Simulation summary

According to LAK on r2SCAN geometries, an O atom (bonded to 1 In and 2 Ga; 3.96 Å from the defect) at an O vacancy holding one H (charge -1; as H on metal; the missing O was bonded to 1 In, 1 Ga and 2 Zn; nearest metals Zn at 1.8 Å, Zn at 1.9 Å, Ga at 2.1 Å, In at 2.4 Å and In at 3.4 Å) in amorphous 2:3:1 indium-gallium-zinc oxide (remark: such values missed their lab check; a learned potential made the glass; metals trap two of the electrons, and in HSE06 such forms are almost never as stable as charge +1) has a quadrupole coupling C_Q of ¹⁷O of 5.22 MHz.
At the DFT-r2SCAN level, Zr on La's site next to interstitial O in hexagonal La2O3 (P-3m1) (in its lowest form at each charge) (remark: the supercell may bias an open shell's anisotropy; not checked against measurements) shows a lowest principal value of the elastic dipole (positive if it expands the crystal) (charge +2, Fermi level at the valence band top) of -3.0 eV, a middle principal value of the elastic dipole (positive if it expands the crystal) (charge +2, Fermi level at the valence band top) of 1.4 eV and a highest principal value of the elastic dipole (positive if it expands the crystal) (charge +2, Fermi level at the valence band top) of 8.3 eV.
According to DD-RSH-CAM, the Ag(i) defect in wurtzite cadmium selenide (P6_3mc) (remark: a lower state may be missing; this method missed its lab check) has a highest stable charge of 1 e and a lowest stable charge of 0.00 e.
According to r2SCAN+rVV10, cubic rocksalt (B1) ZnO doped with germanium on 2.08% of the cation sites, charge-balanced by vacancies on 2.08% of the cation sites (fully relaxed, single Zn46GeO48 SQS) has a volume per cation site of 19.20 Å³.